Calculated properties

With vdW-DF-cx, we obtain for orthorhombic SrNiPb$_{2}$ (space group #63) (at 4.5 GPa) a density of states within about 0.2 eV of the Fermi energy of 0.560 states/eV per atom.

With r²SCAN, we obtain for tetragonal CuPbOS (space group #129) (remark: doubtful: the average over energy may be far from the value at the Fermi level itself, and can even change the other way) a density of states within about 0.2 eV of the Fermi energy of 0.484 states/eV per atom.

Calculations on tetragonal CoPt$_{4}$ (space group #139) (+1.6% biaxial strain in (001), no Poisson relaxation) with GGA-PBEsol yield a density of states within about 0.2 eV of the Fermi energy of 1.442 states/eV per atom, a near-E$_{F}$ spin polarization of -12.23 %, a maximum spin magnetic moment on a single atom of 1.969 Bohr magnetons, a M$_{orb}$ for the most magnetic atomic species of 0.066 Bohr magnetons and a mean in-plane normal stress in the tension-positive convention of 8.939 GPa.

Calculations on tetragonal TaNi$_{6}$Ge (space group #123) with r²SCAN yield a density of states within about 0.2 eV of the Fermi energy of 0.512 states/eV per atom.

With GGA-PBEsol, we obtain for rhombohedral Mo$_{2}$V$_{2}$C$_{3}$ (space group #160) (at 8 GPa) a density of states within about 0.2 eV of the Fermi energy of 0.557 states/eV per atom.

Calculations on CaRh3Ge2 (space group P6/mmm) (-2% uniaxial strain along [0001]) with rSCAN (remark: doubtful: the k-mesh, or the interpolation on it, may be too coarse) yield a density of states within about 0.2 eV of the Fermi energy of 0.295 states/eV per atom.

Calculations on 2H-NbS$_{2}$ (space group #194) (ε_[1-100] = -0.75%, uniaxial) with rSCAN yield a density of states within about 0.2 eV of the Fermi energy of 0.878 states/eV per atom.

Calculations on tetragonal Ca$_{2}$PtNi$_{3}$P$_{4}$ (space group #115) with BEEF-vdW yield a density of states within about 0.2 eV of the Fermi energy of 0.527 states/eV per atom.

Calculations on orthorhombic TaNiCu$_{2}$ (space group #59) with OFR2 yield a density of states within about 0.2 eV of the Fermi energy of 0.545 states/eV per atom.

With GGA-PBEsol, we obtain for dhcp Al (biaxially strained by +1.5% in the (0001) plane) a density of states within about 0.2 eV of the Fermi energy of 0.396 states/eV per atom, a Fermi-surface average of v$_{F}$ of 12.92 10⁵ m/s, a strain energy per atom of 3.754 meV atom⁻¹ and a mean in-plane normal stress in the tension-positive convention of 2.007 GPa.

With GGA-PBEsol, we obtain for tetragonal Ru$_{2}$NiAl$_{2}$ (space group #107) a density of states within about 0.2 eV of the Fermi energy of 1.094 states/eV per atom.

With LDA, we obtain for Cu2CdSnSe4 (space group Pmm2) (+1.5% shear strain between [001] and [010]) a density of states within about 0.2 eV of the Fermi energy of 0.102 states/eV per atom, a strain energy per atom of 0.416 meV atom⁻¹ and a τ of 0.374 GPa.

With r²SCAN, we obtain for tetragonal Sr$_{2}$Ag$_{2}$CoO$_{2}$Se$_{2}$ (space group #139) a density of states within about 0.2 eV of the Fermi energy of 0.073 states/eV per atom, a near-E$_{F}$ spin polarization of -36.93 %, a VRH shear modulus G of 38.88 GPa, a polycrystalline Young's modulus (Hill) of 99.30 GPa, an elastic constant C$_{11}$ of 143.0 GPa and an elastic constant C$_{12}$ of 70.76 GPa.

With LDA, we obtain for hexagonal IrCo$_{6}$Pt (space group #187) a density of states within about 0.2 eV of the Fermi energy of 1.184 states/eV per atom, a near-E$_{F}$ spin polarization of 0.76 %, a VRH shear modulus G of 126.6 GPa, a polycrystalline Young's modulus (Hill) of 326.9 GPa, an elastic constant C$_{11}$ of 429.3 GPa and an elastic constant C$_{12}$ of 190.5 GPa.

Calculations on tetragonal ordered Ba$_{0.75}$Sr$_{0.25}$Mg (space group #123) (ε_[001] = -1.5%, uniaxial) with LDA yield a density of states within about 0.2 eV of the Fermi energy of 0.747 states/eV per atom and a uniaxial stress σ (positive in tension) of -0.258 GPa.

With SG4, we obtain for tetragonal Nb$_{2}$CoCu (space group #139) (ε_[110] = +3%, uniaxial) a density of states within about 0.2 eV of the Fermi energy of 0.990 states/eV per atom.

With LDA, we obtain for tetragonal URuGa$_{5}$ (space group #123) (remark: not the ground state) a density of states within about 0.2 eV of the Fermi energy of 0.915 states/eV per atom, a near-E$_{F}$ spin polarization of -1.92 % and a maximum spin magnetic moment on a single atom of 1.086 Bohr magnetons.

With GGA-PBEsol, we obtain for tetragonal Cd$_{3}$SnS$_{3}$Se (space group #123) a density of states within about 0.2 eV of the Fermi energy of 0.160 states/eV per atom, a VRH shear modulus G of 33.79 GPa, a polycrystalline Young's modulus (Hill) of 88.09 GPa, an elastic constant C$_{11}$ of 142.5 GPa, an elastic constant C$_{12}$ of 43.16 GPa and an elastic constant C$_{13}$ of 41.17 GPa.

Calculations on orthorhombic Hf$_{2}$NbSi$_{2}$Ge (space group #65) (using the Hf$_{2}$VSi$_{2}$Ge cell parameters) with r²SCAN (remark: doubtful) yield a density of states within about 0.2 eV of the Fermi energy of 0.421 states/eV per atom.

Calculations on orthorhombic NaCa$_{2}$Ga$_{4}$ (space group #71) with vdW-DF-cx yield a density of states within about 0.2 eV of the Fermi energy of 0.434 states/eV per atom.

With optB88-vdW, we obtain for TaS2 (space group R3m) (at 6 GPa) a density of states within about 0.2 eV of the Fermi energy of 0.786 states/eV per atom and a Fermi-surface average of v$_{F}$ of 2.746 10⁵ m/s.

Calculations on orthorhombic Co$_{2}$Ti$_{3}$Al$_{3}$ (space group #47) (using the Co$_{2}$Cu$_{3}$Al$_{3}$ cell parameters) with r²SCAN yield a density of states within about 0.2 eV of the Fermi energy of 0.482 states/eV per atom.

Calculations on orthorhombic Mo$_{2}$CoB$_{2}$ (space group #71) with GGA-PBEsol yield a density of states within about 0.2 eV of the Fermi energy of 0.531 states/eV per atom.

Calculations on tetragonal Fe$_{2}$NiZnN (space group #123) with SOGGA yield a density of states within about 0.2 eV of the Fermi energy of 0.742 states/eV per atom, a near-E$_{F}$ spin polarization of -20.70 %, a VRH shear modulus G of 100.3 GPa, a polycrystalline Young's modulus (Hill) of 258.4 GPa, an elastic constant C$_{11}$ of 392.8 GPa and an elastic constant C$_{12}$ of 86.47 GPa.

With r²SCAN, we obtain for tetragonal V$_{3}$Pd$_{2}$Pt (space group #123) a density of states within about 0.2 eV of the Fermi energy of 0.793 states/eV per atom.

With HSE, we obtain for tetragonal Hf$_{3}$Mn$_{2}$Pd (space group #123) (remark: doubtful: the average over energy may be far from the value at the Fermi level itself, and can even change the other way) a density of states within about 0.2 eV of the Fermi energy of 0.153 states/eV per atom.

With GGA-PBEsol, we obtain for hcp Ni (space group P63/mmc) (+2.25% shear strain between [0001] and [1-100]) a density of states within about 0.2 eV of the Fermi energy of 1.964 states/eV per atom, a Fermi-surface average of v$_{F}$ of 2.157 10⁵ m/s, a near-E$_{F}$ spin polarization of -83.26 %, a maximum spin magnetic moment on a single atom of 0.704 Bohr magnetons, a strain energy per atom of 1.029 meV atom⁻¹ and a τ of 1.438 GPa. When unstrained Ni (fcc, Fm-3m) is measured, the ordered moment is 0.6 μB (for Ni, 0 K, neutron diffraction).

Calculations on LaPd4Ag (space group F-43m) with OFR2 yield a density of states within about 0.2 eV of the Fermi energy of 0.776 states/eV per atom.

With BLYP, we obtain for cubic FeIr$_{2}$Ga (space group #225) (at 6 GPa) a density of states within about 0.2 eV of the Fermi energy of 0.750 states/eV per atom, a Fermi-surface average of v$_{F}$ of 2.292 10⁵ m/s, a near-E$_{F}$ spin polarization of -75.14 % and a maximum spin magnetic moment on a single atom of 3.122 Bohr magnetons.

With AM05, we obtain for orthorhombic In$_{4}$NAs$_{3}$ (space group #25) (biaxially strained by +0.75% in the (001) plane) a density of states within about 0.2 eV of the Fermi energy of 0.038 states/eV per atom.

With LDA, we obtain for cubic Ag$_{7}$Ge (space group #225) (biaxially strained by +0.5% in the (001) plane) a density of states within about 0.2 eV of the Fermi energy of 0.285 states/eV per atom.

With r²SCAN, we obtain for CsCuAs (space group C2/m) a density of states within about 0.2 eV of the Fermi energy of 0.622 states/eV per atom.